ScAu4Si2 [Cmmm] | r2SCAN (remark: metallic, and in good metals electrons carry most of the heat) | K/μ: 5.88 | longitudinal wave speed cL: 3.61 km s⁻¹ | shear wave velocity: 1.34 km s⁻¹ | average sound velocity: 1.52 km s⁻¹ | TD: 174 K | minimum lattice thermal conductivity κ_min: 0.52 W/(m K)
InCuAu2 [Pmmn, no. 59] | r2SCAN (remark: metallic, and in good metals electrons carry most of the heat) | K/μ: 7.54 | longitudinal wave speed cL: 3.20 km s⁻¹ | shear wave velocity: 1.07 km s⁻¹ | average sound velocity: 1.22 km s⁻¹ | TD: 142 K | minimum lattice thermal conductivity κ_min: 0.45 W/(m K)
Hf4C2BiSe [P-6m2, no. 187] | r2SCAN (remark: metallic, and in good metals electrons carry most of the heat) | K/μ: 1.82 | longitudinal wave speed cL: 4.56 km s⁻¹ | shear wave velocity: 2.57 km s⁻¹ | average sound velocity: 2.86 km s⁻¹ | TD: 331 K | minimum lattice thermal conductivity κ_min: 0.82 W/(m K)
Y4CSb2 [I4/mmm] | r2SCAN+rVV10 (remark: metallic, and in good metals electrons carry most of the heat) | K/μ: 2.09 | longitudinal wave speed cL: 4.64 km s⁻¹ | shear wave velocity: 2.51 km s⁻¹ | average sound velocity: 2.80 km s⁻¹ | TD: 283 K | minimum lattice thermal conductivity κ_min: 0.62 W/(m K)
Ni4TaB2 [Cmmm, no. 65] | r2SCAN (remark: metallic, and in good metals electrons carry most of the heat) | K/μ: 2.04 | longitudinal wave speed cL: 6.47 km s⁻¹ | shear wave velocity: 3.53 km s⁻¹ | average sound velocity: 3.94 km s⁻¹ | TD: 547 K | minimum lattice thermal conductivity κ_min: 1.6 W/(m K)
W4SiB [P4/mcc] | r2SCAN (remark: metallic, and in good metals electrons carry most of the heat) | K/μ: 1.97 | longitudinal wave speed cL: 5.77 km s⁻¹ | shear wave velocity: 3.17 km s⁻¹ | average sound velocity: 3.54 km s⁻¹ | TD: 444 K | minimum lattice thermal conductivity κ_min: 1.2 W/(m K)
Ir2ScSi [Cmcm, no. 63] | r2SCAN (remark: metallic, and in good metals electrons carry most of the heat) | K/μ: 2.71 | longitudinal wave speed cL: 5.10 km s⁻¹ | shear wave velocity: 2.54 km s⁻¹ | average sound velocity: 2.85 km s⁻¹ | TD: 342 K | minimum lattice thermal conductivity κ_min: 0.92 W/(m K)
Ag2Li3Ge3 [Pn-3m, no. 224] | r2SCAN (remark: metallic, and in good metals electrons carry most of the heat) | K/μ: 2.48 | longitudinal wave speed cL: 4.14 km s⁻¹ | shear wave velocity: 2.12 km s⁻¹ | average sound velocity: 2.38 km s⁻¹ | TD: 280 K | minimum lattice thermal conductivity κ_min: 0.73 W/(m K)
C23H30O9 [P1, no. 1] | r2SCAN+rVV10 | K/μ: 2.23 | longitudinal wave speed cL: 3.46 km s⁻¹ | shear wave velocity: 1.83 km s⁻¹ | average sound velocity: 2.05 km s⁻¹ | TD: 295 K | minimum lattice thermal conductivity κ_min: 0.93 W/(m K)
In2Ag4La3 [C2/m, no. 12] | r2SCAN (remark: metallic, and in good metals electrons carry most of the heat) | K/μ: 3.12 | longitudinal wave speed cL: 3.30 km s⁻¹ | shear wave velocity: 1.56 km s⁻¹ | average sound velocity: 1.76 km s⁻¹ | TD: 177 K | minimum lattice thermal conductivity κ_min: 0.41 W/(m K)
PdLa3Si3 [C2/m, no. 12] | r2SCAN (remark: metallic, and in good metals electrons carry most of the heat) | K/μ: 1.89 | longitudinal wave speed cL: 4.64 km s⁻¹ | shear wave velocity: 2.59 km s⁻¹ | average sound velocity: 2.88 km s⁻¹ | TD: 295 K | minimum lattice thermal conductivity κ_min: 0.65 W/(m K)
Pd3TaTi4 [Pmmm, no. 47] | r2SCAN (remark: metallic, and in good metals electrons carry most of the heat) | K/μ: 3.34 | longitudinal wave speed cL: 4.99 km s⁻¹ | shear wave velocity: 2.31 km s⁻¹ | average sound velocity: 2.60 km s⁻¹ | TD: 307 K | minimum lattice thermal conductivity κ_min: 0.84 W/(m K)
rock-salt GeS [Fm-3m] | r2SCAN | K/μ: 1.26 | longitudinal wave speed cL: 5.62 km s⁻¹ | shear wave velocity: 3.49 km s⁻¹ | average sound velocity: 3.85 km s⁻¹ | TD: 425 K | minimum lattice thermal conductivity κ_min: 0.96 W/(m K)
Zn4Sr3Si4 [Immm, no. 71] | r2SCAN (remark: metallic, and in good metals electrons carry most of the heat) | K/μ: 1.31 | longitudinal wave speed cL: 5.29 km s⁻¹ | shear wave velocity: 3.25 km s⁻¹ | average sound velocity: 3.59 km s⁻¹ | TD: 385 K | minimum lattice thermal conductivity κ_min: 0.85 W/(m K)
GeO2 [Pna21, no. 33] | r2SCAN | K/μ: 0.98 | longitudinal wave speed cL: 3.64 km s⁻¹ | shear wave velocity: 2.39 km s⁻¹ | average sound velocity: 2.62 km s⁻¹ | TD: 313 K | minimum lattice thermal conductivity κ_min: 0.76 W/(m K); vs experiment: GeO2 (amorphous): longitudinal speed of sound = 3.61 km/s (290 K), transverse speed of sound = 2.21 km/s (290 K); GeO2 (tetragonal, P42/mnm): Debye temperature = 870 K
Al2Pd8Ta [Immm, no. 71] | r2SCAN (remark: metallic, and in good metals electrons carry most of the heat) | K/μ: 2.58 | longitudinal wave speed cL: 5.03 km s⁻¹ | shear wave velocity: 2.54 km s⁻¹ | average sound velocity: 2.85 km s⁻¹ | TD: 343 K | minimum lattice thermal conductivity κ_min: 0.92 W/(m K)
Cu2Pd2Ba3 [C2/m, no. 12] | r2SCAN (remark: metallic, and in good metals electrons carry most of the heat) | K/μ: 2.15 | longitudinal wave speed cL: 2.97 km s⁻¹ | shear wave velocity: 1.59 km s⁻¹ | average sound velocity: 1.78 km s⁻¹ | TD: 174 K | minimum lattice thermal conductivity κ_min: 0.37 W/(m K)
Ni5SrSi2 [Immm, no. 71] | r2SCAN (remark: metallic, and in good metals electrons carry most of the heat) | K/μ: 1.77 | longitudinal wave speed cL: 5.55 km s⁻¹ | shear wave velocity: 3.15 km s⁻¹ | average sound velocity: 3.50 km s⁻¹ | TD: 433 K | minimum lattice thermal conductivity κ_min: 1.1 W/(m K)
C8H18BrLiN2O4 [Fdd2] | r2SCAN+rVV10 | K/μ: 2.31 | longitudinal wave speed cL: 3.96 km s⁻¹ | shear wave velocity: 2.08 km s⁻¹ | average sound velocity: 2.32 km s⁻¹ | TD: 327 K | minimum lattice thermal conductivity κ_min: 1.0 W/(m K)
Sn3AgLa5 [P63/mcm, no. 193] | r2SCAN (remark: metallic, and in good metals electrons carry most of the heat) | K/μ: 1.90 | longitudinal wave speed cL: 3.66 km s⁻¹ | shear wave velocity: 2.03 km s⁻¹ | average sound velocity: 2.27 km s⁻¹ | TD: 213 K | minimum lattice thermal conductivity κ_min: 0.43 W/(m K)
MoFeP [Pnma] | r2SCAN (remark: metallic, and in good metals electrons carry most of the heat) | K/μ: 1.85 | longitudinal wave speed cL: 7.60 km s⁻¹ | shear wave velocity: 4.26 km s⁻¹ | average sound velocity: 4.74 km s⁻¹ | TD: 618 K | minimum lattice thermal conductivity κ_min: 1.7 W/(m K)
RhY2Si3 [Fmmm, no. 69] | r2SCAN (remark: metallic, and in good metals electrons carry most of the heat) | K/μ: 1.59 | longitudinal wave speed cL: 6.30 km s⁻¹ | shear wave velocity: 3.68 km s⁻¹ | average sound velocity: 4.09 km s⁻¹ | TD: 454 K | minimum lattice thermal conductivity κ_min: 1.1 W/(m K)
ordered Mg0.2Hg0.8S [P3m1, no. 156] | r2SCAN+rVV10 | K/μ: 4.29 | longitudinal wave speed cL: 3.50 km s⁻¹ | shear wave velocity: 1.47 km s⁻¹ | average sound velocity: 1.67 km s⁻¹ | TD: 170 K | minimum lattice thermal conductivity κ_min: 0.42 W/(m K)
NaCl-type NdN | r2SCAN | K/μ: 1.43 | longitudinal wave speed cL: 6.09 km s⁻¹ | shear wave velocity: 3.66 km s⁻¹ | average sound velocity: 4.05 km s⁻¹ | TD: 468 K | minimum lattice thermal conductivity κ_min: 1.1 W/(m K); vs experiment: Debye temperature = 300 K